With HSE06, we obtain for Mg on Zr's site next to N on O's site in monoclinic ZrO2 (P21/c) (charge 0, spin 1/2, on the O site with 3 Zr at a mean 2.09 Å, about C1 symmetry, nucleus: Zr with 7 O at 2.06 to 2.28 Å, 3.02 Å from the atom with the most spin) (remark: the isotropic part is numerically unsure by about 3 MHz; the isotropic part lacks core polarization) a principal ⁹¹Zr hyperfine value (smallest in size) of -11.7 MHz, a principal ⁹¹Zr hyperfine value (middle in size) of -12.0 MHz and a principal ⁹¹Zr hyperfine value (largest in size) of -19.9 MHz.